formula; case; functional; remark; result
a-InGaZnO₄ containing one V_O (cooling rate = 3 K/ps); Fermi energy at EC, chemical potential set by ½O₂; DFT-HSE06; "a learned potential made the glass; not checked against measurements"; std. dev. over samples of the combined lowest formation energy and long-range migration barrier, charge +2 0.17 eV
H at an interstitial site in amorphous In-Ga-Zn oxide (In:Ga:Zn = 1:1:4 at. ratio); Fermi energy at EC, chemical potential set by ½H₂; HSE06 (relaxed in HSE06); "a learned potential made the glass; the activation energy is too high, to judge by measurements"; std. dev. over samples of the combined lowest formation energy and long-range migration barrier, charge +1 0.11 eV